First-principles data

Formula & Symmetry & Theory & Volume [Å^3/atom] \\
\hline
K4AuI3 & #65 & r²SCAN+rVV10 & 41.2 \\
K2PuPd3H12 & #166 & r²SCAN & 11.5 \\
GeVTe4 & Cmc21 & r²SCAN+rVV10 & 27.9 \\
SrNi2Sn2 & #129 & r²SCAN & 20.7 \\
KNpSnCl6 & #163 & r²SCAN+U & 33.8 \\
Y3Ir2In & #123 & r²SCAN & 22.3 \\
La2GaSe & #63 & r²SCAN+rVV10 & 28.3 \\
Rb2BiTeO6 & #166 & r²SCAN & 16.5 \\
InZrSe2 & P-3m1 & r²SCAN+rVV10 & 25.0 \\
HgFeO3 & #11 & r²SCAN+U+rVV10 & 13.7 \\
Sr4Cu2Fe3O8Se2 & #139 & r²SCAN & 14.5 \\
TaV3Mo8 & #65 & r²SCAN & 15.2 \\
Ca3In8 & #12 & r²SCAN & 27.2 \\
Ba2Au4Ga3Ge & P-4m2 & r²SCAN & 22.9 \\
HfTaTc2 & #225 & r²SCAN & 16.5 \\
CaMn(SO4)2 & #12 & r²SCAN+U & 12.9 \\
GdAuGe & P63mc & r²SCAN & 21.4 \\
BaCaAu2 & #194 & r²SCAN & 30.2 \\
Rh5Pt6In & #65 & r²SCAN & 15.0 \\
La3Au8Al3 & #12 & r²SCAN & 21.2 \\
Ca3ZrNb2N6 & #12 & r²SCAN & 12.4 \\
K3AcPu2O9 & #5 & r²SCAN+U & 16.9 \\
ScZrAu2Ga2 & P-6m2 & r²SCAN & 18.4 \\
Sr3Al2Si4 & #12 & r²SCAN & 23.7 \\